| compound | case | functional | remark | oxygen K-edge XAS onset (0.25 Mb cross-section threshold) [eV] | E_centroid (O K-edge XAS, 528–548 eV) [eV] | position of the 1st of 3 absorption peaks at the O K edge [eV] | energy of the 2nd of 3 peaks in the O K-edge XANES [eV] | energy of the 3rd of 3 peaks in the O K-edge XAS spectrum [eV] |
|---|---|---|---|---|---|---|---|---|
| amorphous InGaZnO4 of low density (5.24 g/cm³) | O atom (of a hydroxyl; neighbours Ga at 1.88 Å (which has 4 O), In at 2.18 Å (6 O); H at 0.969 Å; 0.97 Å from the defect) at interstitial H (charge +1; as a hydroxyl; nearest metals Ga at 2.4 Å, In at 2.6 Å, Zn at 2.7 Å, Ga at 2.9 Å and Zn at 3.4 Å), 1 eV broadening, energy scale calibrated to ZnO's measured peak | r2SCAN with a full core hole | such values missed their lab check; a learned potential made the glass | 533.76 | 539.44 | 535.9 | 540.2 | 546.4 |